DFT results

DD-PBE0 on HSE06 geometries run on cubic diamond (carbon), niobium substitutional (Nb_{C}), charge 0, spin 1/2, about D2d symmetry, nucleus: Nb with 12 C at 1.89 to 2.59 Å, part of the defect and with the most spin (remark: transition-metal guests' couplings missed their lab check; much of the isotropic part may be the PAW potential's error; the PAW potential put a test molecule's isotropic part far off; the orbital term is left out, and may be large) finished: isotropic hyperfine parameter a(⁹³Nb) = -94.9 MHz
HSE06 run on monoclinic hafnium oxide, niobium–lanthanum defect pair (Nb_{Hf}–La_{Hf}), charge +2, spin 1, about C1 symmetry, nucleus: Nb with 7 O at 1.87 to 2.27 Å, part of the defect, 7.77 Å from the atom with the most spin (remark: transition-metal guests' couplings missed their lab check) finished: isotropic hyperfine parameter a(⁹³Nb) = -0.09 MHz, axial part (A∥ − A_iso)/2 of the niobium-93 hyperfine tensor = 0.11 MHz